Computed values

- Ga2Al4P5As [Cm, #8], Sn substituting for Al (site 3 of 4), 1 of 12 replaced: LDA (remark: doubtful: it includes the strain energy of another functional's geometry) energy of substitution 2.02 eV
- AgInHfS4 [Imma, #74], Ge substituting for In, 1 of 4 replaced: HSE06 (remark: doubtful: it includes the strain energy of another functional's geometry) energy of substitution 1.63 eV
- Ca5PdAu4, (110)-cut slab, ~8 Å thick, outermost Au replaced by Cu: HSEsol WF 2.85 eV
- MgZn3O4 [P21/m], (010) surface, 4.5 Å film: LDA (remark: doubtful: it includes the strain energy of another functional's geometry) surface energy σ 2.44 J/m²
- RuRhCoAl3 [P3m1, #156], (11-20) slab, thickness t = 4.1 Å: r2SCAN theoretical electronic band gap 0.00 eV
- W3Mo2S6Se4 [Cm], sheet, 2 layers: HSE06+D3(BJ) electron affinity (EA) 3.82 eV
- Si3C [Cmcm, #63], (001) slab, thickness t = 5.0 Å: PBEsol electronic DOS in a window of about ±0.2 eV centered on the Fermi energy 0.358 states/eV per atom
- MgZn2Te3 [I-4m2, #119], neutral Mg-on-Zn antisite, periodic cell with 30 atoms: evGW0@r2SCAN theoretical largest gap near EF 2.975 eV, theoretical HOMO-LUMO gap 2.975 eV
- Cs2Li2ZrSe4 [C222, #21], neutral vacant Cs site, periodic cell with 36 atoms: PBEsol theoretical largest gap near EF 2.507 eV, theoretical HOMO-LUMO gap 0.000 eV
- Sc4Ru2GaSn [R-3m, #166], neutral Sc-on-Ga antisite, periodic cell with 32 atoms: PBEsol electronic DOS in a window of about ±0.4 eV centered on the Fermi energy 0.682 states/eV per atom
- Ga3PAsSb [P3m1, #156], neutral P-on-Ga antisite (next to 3 As and 1 P), periodic cell with 36 atoms: r2SCAN+D3(BJ)-ATM (remark: doubtful) cell spin magnetic moment 0.125 μ_B, max. atomic spin moment ms 0.019 μ_B
- CoPt2Cu2 [R-3m, #166]: r2SCAN polycrystalline transverse sound velocity 2.384 km/s, ΘD (elastic) 336.3 K
- Pb7SnS6Se2 [P-1]: MS2 theoretical largest gap near EF 0.344 eV, theoretical HOMO-LUMO gap 0.344 eV
- K2TiWN4 [I-4, #82]: HSE06 theoretical largest gap near EF 2.969 eV, theoretical HOMO-LUMO gap 2.969 eV
- C14 NbMn2, (10-10) slab, thickness t = 12.4 Å: r2SCAN electronic DOS in a window of about ±0.2 eV centered on the Fermi energy 1.361 states/eV per atom
- HfTiAsP [P63mc, #186], neutral Ti interstitial, 32-atom simulation cell, with respect to the elemental phases: PBEsol energy of formation 2.03 eV